Li2SiO3 [Cmc21] / r2SCAN meta-GGA / shear modulus G: 55.2 GPa / E: 135 GPa
KNaNiF₅ [Pmmm] / r2SCAN+U / E_f: -2.49 eV/atom
Li2LaScO4 [I-4m2] / r2SCAN meta-GGA / theoretical minimum direct energy gap: 4.67 eV
ScHf₂TiN₅ [Cm] / HSE06 hybrid DFT / theoretical Eg: 2.45 eV